DFT results

Task: estimate the DFT (PBE) result for PtCuAl2 (space group P4/mmm).
Answer: N(E) within ~0.4 eV of E_F 0.251 states/eV per atom